Computed values

Dy3CuGeSe7 [P63], Ni on Cu's site by r2SCAN with HSE06 band edges -> unpaired electron count at charge +1 2, unpaired electron count at charge 0 1, unpaired electron count at charge -1 0.00
Ba2ZrTiO6 [Fm-3m], Zr on Ba's site by r2SCAN with HSE06 band edges (remark: further charges may be stable) -> unpaired electron count at charge +2 0.00, unpaired electron count at charge +1 1
scheelite-type scandium vanadate [I4_1/a], substitutional silicon on the vanadium site by r2SCAN with HSE06 band edges -> unpaired electron count at charge +1 0.00, unpaired electron count at charge 0 1, unpaired electron count at charge -1 0.00
Ra2B5O9I [Pnn2], iodine vacancy, on the 2b lattice site at 0, 0.5, -0.13 by r2SCAN with HSE06 band edges -> unpaired electron count at charge +1 0.00, unpaired electron count at charge 0 1, unpaired electron count at charge -1 0.00
Sr2NF (strontium nitride fluoride) [Fd-3m], substitutional oxygen on the fluorine site by r2SCAN with HSE06 band edges (remark: further charges may be stable) -> unpaired electron count at charge 0 1, unpaired electron count at charge -1 0.00
C22H8F8 [P-1], substitutional sulfur on the fluorine site, on the 2i (0.49, 0.99, 0.35) site by r2SCAN+rVV10 with HSE06 band edges -> unpaired electron count at charge 0 1, unpaired electron count at charge -1 0.00
Mg2SiSe4 [Pnma], substitutional aluminum on the magnesium site, position 4a, x/a = 0, y/b = 0, z/c = 0 by r2SCAN with HSE06 band edges (remark: further charges may be stable) -> unpaired electron count at charge +1 0.00, unpaired electron count at charge 0 1
HfS2 (hafnium disulphide) [R-3m], sulfur vacancy, 6c (0, 0, 0.21) by r2SCAN+rVV10 with HSE06 band edges (remark: further charges may be stable) -> unpaired electron count at charge +2 0.00, unpaired electron count at charge +1 1
ordered Ga0.25Al0.75Sb [P-43m], interstitial antimony by r2SCAN+rVV10 with HSE06 band edges -> unpaired electron count at charge +1 0.00, unpaired electron count at charge 0 1, unpaired electron count at charge -1 0.00
CaGe4O9 [C2], Ge vacancy, site 4c at 0.22 0.29 0.32 by r2SCAN with HSE06 band edges (remark: further charges may be stable) -> unpaired electron count at charge -3 1, unpaired electron count at charge -4 0.00
La3AgSiS7 [P6_3], silicon antisite on the sulfur site, 6c (0.09, 0.26, 0.52) by r2SCAN with HSE06 band edges (remark: further charges may be stable) -> unpaired electron count at charge +3 1, unpaired electron count at charge +2 0.00, unpaired electron count at charge 0 0.00, unpaired electron count at charge -1 1, unpaired electron count at charge -2 0.00
SrCuSbOSe2 [P2_1/m], substitutional tellurium on the antimony site by r2SCAN with HSE06 band edges -> unpaired electron count at charge +1 0.00, unpaired electron count at charge 0 1, unpaired electron count at charge -1 0.00, unpaired electron count at charge -3 0.00
Rh2O3 (rhodium sesquioxide) [Pbcn], substitutional nitrogen on the oxygen site, 8d: 0.15, 0.11, 0.39 by r2SCAN with HSE06 band edges (remark: further charges may be stable) -> unpaired electron count at charge 0 1, unpaired electron count at charge -1 0.00
α-silver antimony sulfide [C2/c], substitutional tin on the antimony site by r2SCAN with HSE06 band edges -> unpaired electron count at charge 0 1, unpaired electron count at charge -1 0.00
ordered Hf0.25Ti0.75O2 [P-1], oxygen vacancy, on the 2i (0.42, 0.63, 0.65) site by r2SCAN with HSE06 band edges (remark: further charges may be stable) -> unpaired electron count at charge +2 0.00, unpaired electron count at charge +1 1
RbNaS [P4/nmm], sodium vacancy by r2SCAN+rVV10 with HSE06 band edges (remark: further charges may be stable) -> unpaired electron count at charge 0 1, unpaired electron count at charge -1 0.00